First-principles data

interstitial O in the SiO₂/Si(110) interface region, 1.2 Å from interface 2 into the Si, q = 0: bonded to 2 Si, q = -2: bonded to 2 Si
functional: HISS
remark: one site in one model; one charge is only metastable; its rebonding leaves an atom further out short of a bond; a charge may be bound only by the small cell; the same calculation in HSE06 missed its lab check
transition level above valence band of Si (0/-1): 4.32 eV

interstitial H near the interface of HfSiO4 on Si(001), 0.2 Å into the amorphous HfSiO4 from interface 1, the upper (001) face of Si against HfSiO4, bonded to 1 Si at charge +1, bonded to 1 Si at charge -1
functional: TASK
remark: one site in one model; a metastable level in HSE06; its rebonding leaves an atom further out short of a bond; its depth differs with its charge; the same calculation in HSE06 missed its lab check
transition level above valence band of Si (0/-1): 0.36 eV